Simulation summary

Within HSE06, the (11-20) facet of AgSnBi intermetallic (space group #166) (9.0-Å-thick slab) is found to have a work function of 4.45 eV.
A (110)-oriented slab of YZrZn2 intermetallic (approximately 7 Å thick, indexed in the ordered unit cell, with Dy on the outermost Y sites) was studied in PBEsol, where its work function equals 3.53 eV.
Within r2SCAN+SOC, a Sn6AsTe3S2(010) slab (space group #12) (6.4-Å-thick slab) is found to have a work function of 4.45 eV.
The (100) facet of CaAg2Zn2 intermetallic (space group #139) (6.2-Å-thick slab) was studied in r2SCAN, where its work function equals 3.64 eV.
The (100) surface of RuO2 (space group P42/mnm) (8.9 Å film) was studied in PBEsol, where its work function equals 5.64 eV. As measured, RuO2 (tetragonal, P42/mnm) has a work function of 5.2 eV.
The (010) facet of Co5CuAl6 intermetallic (space group #65) (18.2-Å-thick slab) was studied in PBEsol, where its work function equals 4.80 eV.
The (10-10) surface of LaPd2Ga (space group P63/mmc) (3.8 Å film) was studied in HSE06 (remark: doubtful), where its work function equals 3.15 eV.
Within r2SCAN+SOC, the (010) facet of BaCuSn intermetallic (space group #12) (4.4-Å-thick slab) is found to have a work function of 2.39 eV.
The (001) facet of CoCu3Sn6 intermetallic (space group #14) (4.6-Å-thick slab) was studied in LDA, where its work function equals 4.39 eV.
The (11-20) facet of La2PtAl intermetallic (space group #160) (13.6-Å-thick slab) was studied in HSE12, where its work function equals 3.28 eV.
The (100) facet of Pd8InAl2 intermetallic (space group #12) (19.3-Å-thick slab) was studied in mBEEF, where its work function equals 4.56 eV.
Within r2SCAN, the (100) facet of CaMnIrGe2 (calcium manganese iridium germanide) (space group #119) (8.0-Å-thick slab) is found to have a work function of 3.74 eV.